## Pt3Li2B in No. 212
vdW-DF-cx results
lattice constant a: 6.784 Å
observed: a = 6.755 Å (filled β-Mn type)

## L21 SnCuRh2
BEEF-vdW, with its ensemble's spread results
formation energy: -0.4 eV/atom

## SnCoCu2S4 in No. 121, r²SCAN-relaxed geometry
CAM-B3LYP results
calculated band gap: 4.2 eV

## Os2Sc in No. 194
MS2 results
spin moment of Os: 0.00 μB